Relaxed structures from a DFT study of Nb on Hf's site in a stack of monoclinic HfO2(010) between Mo(110) electrodes

They can include metastable forms and reference structures, such as a clean host or a free molecule. Learned potentials proposed many of the starting structures, and made any amorphous part.

A periodic cell (Hf55Mo75NbO112), relaxed in r2SCAN:
243
Lattice="10.59 0 0 -1.6816 10.0883 0 0.6864 0.2743 29.7696" pbc="T T T"
Mo 3.676 1.61 0.003
Mo 1.257 3.599 0.035
Mo 6.823 7.628 0.021
Mo 9.156 2.898 0.065
Mo 1.423 6.319 0.118
Mo 1.715 8.906 0.07
Mo 9.017 0.212 0.166
Mo 6.696 5.016 0.166
Mo 4.976 0.592 2.146
Mo 7.629 1.242 2.179
Mo -0.184 1.924 2.248
Mo 2.483 2.602 2.208
Mo 5.184 3.267 2.156
Mo 7.934 3.966 2.184
Mo -0.01 4.603 2.201
Mo 2.752 5.302 2.154
Mo 5.421 5.945 2.188
Mo 8.183 6.685 2.208
Mo 0.278 7.269 2.205
Mo 3.041 7.995 2.159
Mo 5.721 8.654 2.172
Mo 8.466 9.349 2.206
Mo 0.565 10 2.188
Mo 8.877 0.241 4.417
Mo 1.015 0.916 4.414
Mo 3.721 1.599 4.389
Mo 6.434 2.274 4.384
Mo 9.138 2.935 4.414
Mo 1.274 3.612 4.398
Mo 3.972 4.285 4.39
Mo 6.681 4.963 4.398
Mo 9.399 5.622 4.43
Mo 1.512 6.288 4.381
Mo 4.234 6.976 4.384
Mo 6.961 7.652 4.39
Mo -0.926 8.327 4.441
Mo 1.786 8.99 4.373
Mo 4.486 9.666 4.408
Mo 4.955 0.568 6.604
Mo 7.681 1.258 6.596
Mo 10.364 1.904 6.612
Mo 2.52 2.604 6.604
Mo 5.204 3.273 6.61
Mo 7.911 3.946 6.634
Mo 0.036 4.613 6.622
Mo 2.742 5.291 6.594
Mo 5.495 6.002 6.598
Mo 0.32 7.327 6.62
Mo 2.977 7.971 6.555
Mo 5.708 8.651 6.641
Mo 0.57 10.037 6.643
Mo 8.151 6.624 6.669
Mo 8.438 9.326 6.653
Mo 6.371 2.247 8.726
Mo 9.192 2.855 8.745
Mo 1.313 3.516 8.708
Mo 3.991 4.437 8.726
Mo 4.043 7.057 8.654
Mo 8.806 0.204 8.79
Mo 1.191 0.866 8.801
Mo 6.535 5.045 8.837
Mo 9.516 5.594 8.763
Mo -0.946 8.289 8.799
Mo 1.832 9.044 8.783
Mo 4.53 9.731 8.802
Mo 1.412 6.174 8.938
Mo 7.054 7.648 8.907
Mo 3.843 1.682 9.014
O 3.531 8.535 10.295
O 6.735 3.495 10.413
O 9.376 4.204 10.394
O 0.332 9.243 10.356
O 9.02 1.487 10.517
O 3.616 3.347 10.488
O 6.783 6.26 10.656
O 1.475 6.49 10.978
Hf 5.097 7.37 11.224
Nb 5.22 2.536 11.346
Hf 0.002 2.647 11.288
Hf -0.305 7.4 11.378
Hf 2.653 4.912 11.613
Hf 2.119 9.752 11.689
Hf 7.902 4.745 11.75
Hf 7.412 9.908 11.768
O 5.401 0.838 12.349
O 0.187 0.854 12.306
O 4.445 5.808 12.263
O 9.643 5.853 12.445
O 1.343 3.543 12.609
O 5.999 8.533 12.66
O 0.726 8.483 12.823
O 8.636 8.482 12.771
O 4.037 3.434 12.924
O 6.631 3.447 12.868
O 9.28 3.405 12.875
O 3.312 8.486 12.931
O 2.808 0.859 13.103
O 8.068 0.849 13.193
O 7.123 5.885 13.271
O 1.966 5.815 13.393
Hf -0.578 9.86 13.828
Hf 5.392 4.828 13.916
Hf 0.148 4.851 13.9
Hf 4.67 9.848 13.877
Hf 2.763 2.554 14.299
Hf 8.028 2.576 14.331
Hf 2 7.605 14.348
Hf 7.273 7.616 14.303
O 1.005 1.524 14.894
O 0.145 6.603 14.945
O 5.403 6.637 14.906
O 6.291 1.505 14.965
O 8.685 9.007 15.313
O 1.524 3.937 15.419
O 4.168 3.972 15.406
O 9.471 3.973 15.367
O 0.738 9.023 15.431
O 3.398 9.019 15.411
O 6.043 9.011 15.39
O 6.801 3.975 15.461
O 3.655 1.529 15.809
O 8.958 1.532 15.825
O 8.095 6.587 15.838
O 2.801 6.594 15.924
Hf 0.126 2.568 16.454
Hf 5.412 2.571 16.487
Hf -0.706 7.632 16.471
Hf 4.589 7.611 16.497
Hf 2.831 4.816 16.921
Hf 8.129 4.83 16.915
Hf 2.011 9.869 16.915
Hf 7.306 9.875 16.892
O 10.754 0.816 17.518
O 4.615 5.85 17.548
O 9.897 5.872 17.539
O 5.435 0.835 17.569
O 1.414 3.44 17.937
O 0.587 8.483 17.945
O 5.877 8.49 17.937
O 6.712 3.436 17.958
O 9.362 3.433 18.013
O 8.519 8.485 18.01
O 4.064 3.433 18.052
O 3.231 8.489 18.059
O 2.804 0.827 18.432
O 8.096 0.818 18.418
O 7.252 5.867 18.438
O 1.973 5.857 18.466
Hf 0.196 4.838 19.062
Hf 5.491 4.83 19.081
Hf -0.64 9.879 19.057
Hf 4.651 9.875 19.076
Hf 2.779 2.572 19.516
Hf 8.083 2.572 19.494
Hf 1.939 7.614 19.518
Hf 7.231 7.618 19.499
O 1.016 1.543 20.116
O 0.165 6.593 20.125
O 5.459 6.589 20.139
O 6.321 1.535 20.151
O 9.5 3.97 20.518
O 8.656 9.004 20.511
O 1.566 3.971 20.627
O 4.212 3.97 20.568
O 6.86 3.966 20.623
O 0.713 9.013 20.626
O 3.366 9.01 20.562
O 6.008 9.001 20.633
O 8.976 1.536 21.002
O 3.662 1.55 21.049
O 8.105 6.582 21.028
O 2.811 6.587 21.066
Hf 0.149 2.593 21.652
Hf 5.449 2.582 21.669
Hf -0.721 7.629 21.655
Hf 4.582 7.609 21.688
Hf 2.871 4.836 22.124
Hf 8.149 4.829 22.094
Hf 2.005 9.871 22.098
Hf 7.294 9.877 22.074
O 5.459 0.832 22.735
O 10.767 0.812 22.678
O 4.651 5.851 22.743
O 9.93 5.853 22.688
O 6.758 3.434 23.134
O 9.392 3.416 23.137
O 1.474 3.467 23.133
O 0.553 8.506 23.14
O 3.199 8.487 23.238
O 5.837 8.482 23.173
O 8.488 8.47 23.169
O 4.119 3.449 23.264
O 8.106 0.784 23.61
O 2.885 0.782 23.683
O 2.028 5.882 23.694
O 7.297 5.866 23.676
Hf 0.218 4.871 24.231
Hf -0.7 9.896 24.241
Hf 5.543 4.819 24.3
Hf 4.598 9.894 24.266
Hf 8.177 2.549 24.66
Hf 2.858 2.557 24.69
Hf 1.858 7.655 24.713
Hf 7.192 7.651 24.688
O 1.084 1.595 25.169
O 0.095 6.642 25.244
O 6.425 1.494 25.367
O 5.415 6.585 25.354
O 9.534 3.998 25.572
O 8.53 9.063 25.641
O 6.945 3.882 25.791
O 4.321 4.027 25.84
O 3.24 9.056 25.774
O 1.63 3.927 25.903
O 0.571 8.983 25.873
O 5.884 8.982 25.889
O 9.255 1.488 26.094
O 3.892 1.666 26.242
O 2.698 6.649 26.336
O 8 6.683 26.31
Hf 4.457 7.66 26.806
Hf 0.354 2.556 26.896
Hf 9.742 7.689 26.869
Hf 5.703 2.553 27
Hf 2.978 4.85 27.203
Hf 8.303 4.83 27.164
Hf 1.579 10.136 27.241
Hf 7.009 10.051 27.22
O 1.528 1.031 27.61
O 10.053 5.831 27.63
O 7.233 1.328 27.919
O 9.36 3.268 27.93
O 4.552 5.993 28.059
O 6.659 4.104 28.302
O 8.54 9.066 28.305
O 4.98 0.358 28.386
Mo 1.733 1.291 29.643
Mo 10.09 6.027 29.621
Mo 5.064 9.993 29.56
Mo 4.602 4.486 29.663
Mo 5.013 7.3 29.713
Mo -0.258 8.582 29.701
Mo 7.205 2.498 29.759
